{"formula": "trigonal TaWSe2Te2", "sg": "P3m1", "case": "(0001) in-plane biaxial strain of +1%, no out-of-plane cell relaxation", "xc": "r2SCAN+rVV10", "density of states within about 0.2 eV of the Fermi level [states/eV per atom]": 0.479, "energy relative to the unstrained cell [meV/atom]": 2.776, "mean in-plane stress, positive in tension [GPa]": 1.825}